Simulation summary

crystal	space group	case	method	remark	result
diamond-cubic Ge	Fd-3m	pair made of a substitutional tin atom and a substitutional phosphorus atom (SnGe–PGe), defect charge +1, lattice constants taken from experiment	r2SCAN	-	mean Bader charge on 3 Ge atoms at 3.0 Å from the defect centre 0.16 e; mean Bader charge on 2 Ge atoms at 3.2 Å from the defect centre -0.09 e; atoms-in-molecules (AIM) charge of one germanium atom 3.3 Å from the defect's center -0.09 e; mean Bader charge on 2 Ge atoms at 4.1 Å from the defect centre 0.00 e; mean Bader charge on 3 Ge atoms at 4.2 Å from the defect centre 0.00 e; mean Bader charge on 3 Ge atoms at 5.0 Å from the defect centre 0.00 e
A-type La2O3	-	pair made of germanium substituting for lanthanum and aluminum substituting for lanthanum (GeLa–AlLa), charge -3, atom: Ge with 2 O at 1.96 to 2.09 Å and 1 La at 3.24 Å, part of the defect	r2SCAN	-	ground-state Bader charge of Ge 0.20 e
an extra Ge atom in amorphous Hf41Si11N48	-	relaxed from the largest voids, mean over sites	r2SCAN	a learned potential made the glass	Q_B(Ge) at the TS of the lowest-E_a hop -0.61 e; volume of the Bader basin of Ge at the easiest hop's saddle 23.4 Å^3; local magnetic moment of Ge at the transition state of the lowest-barrier jump 0 μ_B; nearest-neighbor distance of Ge at the saddle point of the lowest-barrier hop 2.11 Å
Re	P63/mmc	germanium diffusion via vacancies, substituting for Re, as a complex with a vacant Re site	r2SCAN	-	Bader charge of Ge in the lowest-energy configuration -0.17 e; μ(Ge) in the lowest-energy state 0 μ_B; relaxation volume Ω_rel of the lowest-energy state -4.8 Å^3; nearest germanium-rhenium separation in the lowest-energy state 2.69 Å